crystal	space group	case	theory	result	expt.
ZnO	P63mc	-	DFT-PBEsol	lowest optical phonon at the zone centre (negative if imaginary) 72.54 cm⁻¹	-
TeSe	P3₂21, #154	-	PBE+D3(BJ)	lowest optical phonon at the zone centre (negative if imaginary) 41.16 cm⁻¹	-
Th₂In	I4/mcm, #140	-	DFT-PBEsol	lowest optical phonon at the zone centre (negative if imaginary) 61.77 cm⁻¹	-
carbon	-	freestanding sheet, +1% uniaxial strain in its plane, at right angles to a shortest lattice vector, other dimensions held	AIREBO (force field)	lowest optical phonon at the zone centre (negative if imaginary) 514.0 cm⁻¹	-
RuPdAl₂	P4/mmm, #123	-	SevenNet-0 (machine-learned potential)	lowest optical phonon at the zone centre (negative if imaginary) 94.37 cm⁻¹	-
LaLuAl₂O₆	P4/mmm, #123	-	DFT-PBE	lowest optical phonon at the zone centre (negative if imaginary) -110.8 cm⁻¹	-
MgHf₁₁Si₈	P4/m, #83	-	PET-OMat-S (machine-learned potential)	lowest optical phonon at the zone centre (negative if imaginary) 79.72 cm⁻¹	-
SrFCl	P63/mmc	-	SevenNet-l3i5 (machine-learned potential)	lowest optical phonon at the zone centre (negative if imaginary) 65.83 cm⁻¹	-
1T-SnSe2	P-3m1	-	r²SCAN+rVV10	lowest optical phonon at the zone centre (negative if imaginary) 122.3 cm⁻¹	-
HfCrN₂	P3̄m1, #164	-	SevenNet-l3i5 (machine-learned potential)	lowest optical phonon at the zone centre (negative if imaginary) 100.2 cm⁻¹	-
RhAl₃	R3̄m, #166	-	DFT-PBEsol	lowest optical phonon at the zone centre (negative if imaginary) 111.8 cm⁻¹	-
SiGe	Pmma	+3.6% shear strain between [010] and [100]	Tersoff (force field)	lowest optical phonon at the zone centre (negative if imaginary) 179.0 cm⁻¹	-
molybdenum(IV) sulfide	-	freestanding sheet, -0.5% uniaxial strain along a shortest lattice vector	MACE-MPA-0 (machine-learned potential)	lowest optical phonon at the zone centre (negative if imaginary) 255.0 cm⁻¹	-
Nb₂CSb	P6₃/mmc, #194	on the lattice of Nb2CAs	DFT-r2SCAN	lowest optical phonon at the zone centre (negative if imaginary) 124.1 cm⁻¹	-
Hg3Bi	Fm-3m	-	DFT-PBEsol	lowest optical phonon at the zone centre (negative if imaginary) 52.00 cm⁻¹	-
Mo2C	Pbcn	-	DFT (LDA)	lowest optical phonon at the zone centre (negative if imaginary) 144.8 cm⁻¹	-
HfSnS₄	P3̄m1, #164	+1.6% biaxial strain in the (0001) plane	PBE+D3(BJ)	lowest optical phonon at the zone centre (negative if imaginary) 25.33 cm⁻¹	-
BaMnPb2	I4/mmm	-	MACE-MPA-0 (machine-learned potential)	lowest optical phonon at the zone centre (negative if imaginary) 12.90 cm⁻¹	-
tantalum(V) oxide	Pbam, #55	-	DFT-PBEsol	lowest optical phonon at the zone centre (negative if imaginary) 51.56 cm⁻¹; mean electronic relative permittivity 3.998; long-wavelength refractive index (mean over directions) 1.999	Ta2O5 (phase not stated): electronic permittivity = 4.84 (from refractive index squared), refractive index = 2.24 (single crystal, at 514.5 nm)
TiMoN2	P-3m1	on the lattice of ZrMoN2	DFT-PBEsol	lowest optical phonon at the zone centre (negative if imaginary) 180.8 cm⁻¹	-
PbZrO₂Se	P4/mmm, #123	at 2.5 GPa	PET-OMat-S (machine-learned potential)	lowest optical phonon at the zone centre (negative if imaginary) -183.8 cm⁻¹	-
InGaSe₂	-	freestanding sheet, +4% biaxial strain in its plane	MACE-MPA-0 (machine-learned potential)	lowest optical phonon at the zone centre (negative if imaginary) 47.65 cm⁻¹	-
InAl₂Sb₃	P3m1, #156	-	PET-OMAD-S (machine-learned potential)	lowest optical phonon at the zone centre (negative if imaginary) 35.81 cm⁻¹	-
silver monochloride	P6₃mc, #186	-	DFT-PBE	lowest optical phonon at the zone centre (negative if imaginary) 20.96 cm⁻¹	-